crystal  symmetry  system  functional  remark  energy of formation [eV]
orthorhombic BaSn$_2$O$_3$  Pca2$_1$  neutral O vacancy (site 2 of 3), 24-atom cell, from the pure elements  TM  doubtful: it includes the strain energy of another functional's geometry  4.03
trigonal KLiHgF$_6$  P312  neutral native K interstitial, 27-atom cell, from the pure elements  DFT-PBEsol  -  -5.12
Sc2Rh5P2  P4/mmm  neutral P vacancy, 36-atom cell, from the pure elements  DFT-HSE06  doubtful: it includes the strain energy of another functional's geometry  4.13
tetragonal Ba$_2$TiRuO$_6$  P4/mmm  neutral Ru vacancy, 40-atom cell, from the pure elements  r2SCAN-L  doubtful: it includes the strain energy of another functional's geometry  3.11
Ge5Se6  C2/m  neutral Ge vacancy (site 3 of 3), 33-atom cell, Ge-rich  DFT-r2SCAN  doubtful: it includes the strain energy of another functional's geometry  0.16
cubic NaCaIrH$_6$  F$\bar{4}$3m  neutral Ir antisite on the Na site, 72-atom cell, from the pure elements  DFT-PBEsol  -  4.76
trigonal Pt$_7$Cu$_2$  P$\bar{3}$1m  neutral Cu vacancy, 27-atom cell, Pt-rich  DFT-HSE06  doubtful: it includes the strain energy of another functional's geometry  0.85
tetragonal ZrNbRu$_2$  P4/mmm  neutral Nb antisite on the Ru site, 32-atom cell, from the pure elements  r2SCAN+SOC  doubtful: it includes the strain energy of another functional's geometry  0.01
tetragonal ZnGa$_2$SnN$_4$  I$\bar{4}$  neutral Sn antisite on the Ga site (site 1 of 2), 40-atom cell, from the pure elements  SevenNet-l3i5 (machine-learned potential)  -  1.53
tetragonal TiWPt$_2$Si$_4$  P4/mmm  neutral W vacancy, 32-atom cell, from the pure elements  DFT-PBEsol  -  1.17
tetragonal Ca$_2$Pd$_4$Ga$_3$Sn  P$\bar{4}$m2  neutral Sn antisite on the Pd site (site 2 of 3), 30-atom cell, from the pure elements  DFT-PBEsol  -  1.10
SrIrIn2Ga2  Pmma  neutral Ir interstitial, 24-atom cell, from the pure elements  r2SCAN+SOC  doubtful: it includes the strain energy of another functional's geometry  0.50